Calculated properties

interstitial H near the interface of SiO2 on the polar faces of GaN, 4.8 Å into the GaN from interface 2, the N face, (000-1), of GaN against SiO2, bonded to 1 N at charge +1, bonded to 3 Ga at charge -1; r²SCAN (remark: one site in one model; one charge is only metastable; the same calculation in HSE06 missed its lab check); Fermi level position above the GaN VBM where the stable charge state changes between +1 and 0: 3.00 eV
interstitial H at the interfaces of Si3N4 on both polar surfaces of GaN, 2.7 Å into the amorphous Si3N4 from interface 1, the Ga face, (0001), of GaN against Si3N4, bonded to 1 N at charge +2, bonded to 1 Si at charge -1; r²SCAN (remark: one site in one model; a metastable level in HSE06; the H stays a proton, with its electrons on the stack's own atoms; its depth differs with its charge; the same calculation in HSE06 missed its lab check); Fermi level position above the GaN VBM where the stable charge state changes between 0 and -1: 1.99 eV
F-decorated V_O near the interface between Al2O3 and GaN(0001), 1.1 Å into the amorphous Al2O3 from interface 1, the Ga face, (0001), of GaN against Al2O3; r²SCAN (remark: one site in one model; one charge is only metastable; its depth differs with its charge; the same calculation in HSE06 missed its lab check); Fermi level position above the GaN VBM where the stable charge state changes between 0 and -1: 2.54 eV